Calculated properties

Task: estimate the r2SCAN result for Ca migration by the vacancy mechanism in Ni3Si (Pm-3m) (on Ni's site, paired with a vacancy of Ni) (remark: not checked against measurements; the host rearranges differently round the pair and the lone vacancy; in the lowest pair an atom of Si has filled the Ni vacancy and left its own site empty).
Answer: solute–vacancy binding enthalpy at 0 K (positive when the pair is bound) 1.51 eV

Task: estimate the r2SCAN on rescaled PBEsol geometries result for (0001) cleavage with O occupying interstitial sites on the fracture plane in cobalt metal (P63/mmc) (Γ_O = 4.78 nm⁻² (1 per 4 primitive 2D cells), cell charge q = 0, cleaved between atomic planes spaced by 1.98 Å) (remark: not checked against measurements).
Answer: change in relaxed work of separation per O atom (bulk-to-surface segregation energy, negative if embrittling) -2.64 eV, relative change in relaxed work of separation with respect to the pure crystal -45.6 % and relaxed work of separation W_sep (both surfaces combined) 2.38 J m-2